Calculated properties

At the r2SCAN level, the (110) surface of NaTl [Fd-3m] shows a work function of 3.15 eV.
According to r²SCAN+rVV10, the (10-1) surface of Ca2Er3Te6 [C2/m] has a work function of 3.26 eV.
According to r2SCAN, the (010) surface plane of orthorhombic Rh4NiCa2B4 [Fmmm, No. 69] (no spin) has a work function of 2.64 eV.
According to r2SCAN, the (20-21) surface plane of hexagonal Zn5Dy [P6/mmm, No. 191] has a work function of 4.04 eV.
According to r2SCAN, the (011) surface plane of orthorhombic PdCa3Si3 [Cmcm, No. 63] has a work function of 2.50 eV.
According to r2SCAN, the (211) surface plane of cubic Ni6MgPr12 [Im-3, No. 204] (no spin) has a work function of 2.82 eV.
At the r2SCAN level, the (110) surface of Mg4CuIn [C2/c] shows a work function of 3.96 eV.
According to r2SCAN, the (30-31) surface plane of hexagonal Pb3BaLi2 [P6/mmm, No. 191] has a work function of 3.41 eV.
At the r2SCAN level, the (131) surface plane of orthorhombic Y5Ge6 [Cmmm, No. 65] shows a work function of 3.80 eV.
At the r2SCAN level, the (01-18) surface of Sc3MgNi4 [R-3m] (no spin) shows a work function of 3.70 eV.
According to r2SCAN, the (210) surface plane of orthorhombic NbSi [Pnma, No. 62] has a work function of 4.44 eV.
According to r2SCAN, the (10-1) surface of Sc2ZrN3 [C2/m] has a work function of 2.09 eV.
According to r2SCAN, the (110) surface plane of AlMnCu2 Heusler alloy has a work function of 4.53 eV.
According to r2SCAN, the (010) surface plane of monoclinic Ni5Fe2 [C2/c, No. 15] has a work function of 4.66 eV.
According to r2SCAN, the (101) surface plane of monoclinic Al3Co7 [C2/m, No. 12] has a work function of 4.82 eV.
At the r2SCAN level, the (001) surface plane of orthorhombic Sn5Ni6Er3 [Immm, No. 71] (no spin) shows a work function of 3.71 eV.
At the r2SCAN level, the (103) surface plane of orthorhombic IrTiHf [Imma, No. 74] shows a work function of 3.87 eV.
According to r2SCAN, the (20-21) surface plane of hexagonal CuAs [P63/mmc, No. 194] has a work function of 4.90 eV.
According to r2SCAN, the (102) surface of ThIr2Si2 [P4/nmm] has a work function of 4.48 eV.
At the r2SCAN level, the (103) surface plane of orthorhombic Bi4La5Se [Immm, No. 71] shows a work function of 3.30 eV.
According to r2SCAN, the (110) surface of BaCuTe2 [P4/nmm] has a work function of 4.78 eV.
At the r²SCAN+rVV10 level, the (102) surface of RbTl2Sn2 [I4/mmm] shows a work function of 3.47 eV.
At the r2SCAN level, the (20-1) surface of Sr2Al2Si3 [C2/m] shows a work function of 2.02 eV.
According to r2SCAN, the (01-18) surface plane of rhombohedral Ni2Y2Se [R-3m, No. 166] has a work function of 3.52 eV.